## Ge3Sn6C in R3m
vdW-DF results
electronic DOS in a window of about ±0.2 eV centered on the Fermi energy: 0.131 states/eV per atom

## NbPtAl2 in P4/mmm, under uniaxial strain of +1.5% in the [001] direction, other dimensions fixed
WC results
electronic DOS in a window of about ±0.2 eV centered on the Fermi energy: 0.464 states/eV per atom
Fermi velocity averaged over the Fermi surface: 4.247 10⁵ m/s
strain energy: 2.075 meV per atom
stress along the uniaxial loading direction (positive for tension): 2.747 GPa

## YSc2Al6 in P6/mmm
HISS results
electronic DOS in a window of about ±0.2 eV centered on the Fermi energy: 0.312 states/eV per atom

## PdZn7 in Fm-3m
SG4 results
electronic DOS in a window of about ±0.2 eV centered on the Fermi energy: 0.233 states/eV per atom

## SnGe in R-3m, (0001) in-plane biaxial strain of +2%, no out-of-plane cell relaxation
GGA-PBEsol results
electronic DOS in a window of about ±0.2 eV centered on the Fermi energy: 0.192 states/eV per atom
Fermi velocity averaged over the Fermi surface: 5.098 10⁵ m/s
strain energy: 7.115 meV per atom
⟨σ∥⟩ (tension positive): 2.035 GPa

## hexagonal Sb2Te, +0.8% [1-100] uniaxial strain
LDA results
electronic DOS in a window of about ±0.2 eV centered on the Fermi energy: 0.088 states/eV per atom
strain energy: 0.304 meV per atom
stress along the uniaxial loading direction (positive for tension): 0.427 GPa

## TiNbSb in I4/mmm
r²SCAN results
electronic DOS in a window of about ±0.2 eV centered on the Fermi energy: 0.667 states/eV per atom

## Zn4S2SeTe in P4mm
SCAN+rVV10 results
remark: doubtful: the cell isn't fully relaxed
electronic DOS in a window of about ±0.2 eV centered on the Fermi energy: 0.101 states/eV per atom

## TiVN in P4/mmm, constrained to the TiTaN lattice
HISS results
electronic DOS in a window of about ±0.2 eV centered on the Fermi energy: 0.290 states/eV per atom
Fermi velocity averaged over the Fermi surface: 4.181 10⁵ m/s

## W in Cccm
SOGGA results
electronic DOS in a window of about ±0.2 eV centered on the Fermi energy: 0.962 states/eV per atom

## TaNi2Al3 in P4/mmm
LDA results
electronic DOS in a window of about ±0.2 eV centered on the Fermi energy: 0.386 states/eV per atom

## KNi2Se2 in I4/mmm, external pressure of 8 GPa
HSE06 results
electronic DOS in a window of about ±0.2 eV centered on the Fermi energy: 0.605 states/eV per atom

## Zr4GaN2S in P-6m2
vdW-DF3-opt1 results
electronic DOS in a window of about ±0.2 eV centered on the Fermi energy: 0.394 states/eV per atom

## La2AgAuIn2Ga4 in C2, biaxial ε∥ = +1.6%, (001) plane
vdW-DF-C09 results
electronic DOS in a window of about ±0.2 eV centered on the Fermi energy: 0.306 states/eV per atom

## PtAgCu in I4mm
LDA results
electronic DOS in a window of about ±0.2 eV centered on the Fermi energy: 0.406 states/eV per atom

## Cd2Al in Cmmm, constrained to the Zn2Al lattice
HSE06 results
electronic DOS in a window of about ±0.2 eV centered on the Fermi energy: 0.247 states/eV per atom

## TiAg3 in P63/mmc, biaxial ε∥ = +1%, (0001) plane
GGA-PBEsol results
electronic DOS in a window of about ±0.2 eV centered on the Fermi energy: 1.046 states/eV per atom
spin polarisation of the electronic states near the Fermi level: 22.17 %
largest single-site spin moment (m_max): 0.683 Bohr magnetons
strain energy: 2.065 meV per atom
⟨σ∥⟩ (tension positive): 1.998 GPa

## Hf3ZrRh2 in P4/mmm
HSE06 results
electronic DOS in a window of about ±0.2 eV centered on the Fermi energy: 0.605 states/eV per atom

## ScHf3Nb2 in P-62m
LDA results
electronic DOS in a window of about ±0.2 eV centered on the Fermi energy: 1.245 states/eV per atom

## TaMoW2 in P2/m
HSE06 results
electronic DOS in a window of about ±0.2 eV centered on the Fermi energy: 0.308 states/eV per atom
Fermi velocity averaged over the Fermi surface: 7.856 10⁵ m/s

## La2Zn3 in P-3m1, constrained to the Sr2Zn3 lattice
GGA-PBEsol results
electronic DOS in a window of about ±0.2 eV centered on the Fermi energy: 1.074 states/eV per atom
ħω_p (directional average): 2.982 eV
ωp (basal plane): 3.414 eV
⟨ρλ⟩ (orientational average): 18.70 10⁻¹⁶ Ω m²
ab-plane ρ × λ: 15.04 10⁻¹⁶ Ω m²
c-axis resistivity–mean free path product: 36.51 10⁻¹⁶ Ω m²

## MoCo5 in P-62m
HSE06 results
electronic DOS in a window of about ±0.2 eV centered on the Fermi energy: 0.320 states/eV per atom
spin polarisation of the electronic states near the Fermi level: -6.84 %
largest single-site spin moment (m_max): 2.053 Bohr magnetons

## orthorhombic NiGe in Pnma
LDA results
electronic DOS in a window of about ±0.2 eV centered on the Fermi energy: 0.290 states/eV per atom

## Ti2SbP in P63/mmc, constrained to the Zr2SbP lattice
optB86b-vdW results
electronic DOS in a window of about ±0.2 eV centered on the Fermi energy: 0.535 states/eV per atom

## NbN in Cm, constrained to the WN lattice
AM05 results
electronic DOS in a window of about ±0.2 eV centered on the Fermi energy: 0.298 states/eV per atom
Fermi velocity averaged over the Fermi surface: 3.252 10⁵ m/s

## FeCr2S4 in C2/m, biaxial ε∥ = -2.4%, (001) plane
GGA-PBEsol results
electronic DOS in a window of about ±0.2 eV centered on the Fermi energy: 0.625 states/eV per atom
strain energy: 15.26 meV per atom
⟨σ∥⟩ (tension positive): -8.270 GPa

## ZrHf3Al2C2 in P3m1
GGA-PBEsol results
electronic DOS in a window of about ±0.2 eV centered on the Fermi energy: 0.309 states/eV per atom
arithmetic mean of the Voigt and Reuss shear moduli: 107.7 GPa
VRH Young's modulus: 257.3 GPa
C11: 296.2 GPa
C12: 67.95 GPa
C13: 69.62 GPa

## Mg2Co3As in R-3m
HSE06 results
remark: doubtful: the run may have ended in a false, metastable or unconverged electronic or spin state
electronic DOS in a window of about ±0.2 eV centered on the Fermi energy: 0.336 states/eV per atom
spin polarisation of the electronic states near the Fermi level: -24.08 %
largest single-site spin moment (m_max): 1.788 Bohr magnetons

## ZrPt2Zn in P4/mmm
LDA results
electronic DOS in a window of about ±0.2 eV centered on the Fermi energy: 0.724 states/eV per atom
Fermi velocity averaged over the Fermi surface: 3.754 10⁵ m/s

## BaNi3Li2 in P6/mmm
LAK results
electronic DOS in a window of about ±0.2 eV centered on the Fermi energy: 0.479 states/eV per atom

## Lu2CoNi3 in R-3m
HSE06 results
electronic DOS in a window of about ±0.2 eV centered on the Fermi energy: 0.351 states/eV per atom
spin polarisation of the electronic states near the Fermi level: -6.64 %
arithmetic mean of the Voigt and Reuss shear moduli: 24.03 GPa
VRH Young's modulus: 66.44 GPa
C11: 115.1 GPa
C12: 57.92 GPa

## ZrRh2Au in P4/mmm, constrained to the ZrRh2Cu lattice
vdW-DF-cx results
electronic DOS in a window of about ±0.2 eV centered on the Fermi energy: 0.721 states/eV per atom
Fermi velocity averaged over the Fermi surface: 3.545 10⁵ m/s